DFT results

rhodium palladium phosphide RhPdP (Pnma, No. 62), (302) slab
functional: r2SCAN
E_vac − E_F: 4.81 eV

WTeSe (Pnnm, No. 58)
functional: HSE06
theoretical smallest valence-to-conduction band separation at the same k-point: 1.54 eV
theoretical E_g^SOC: 1.21 eV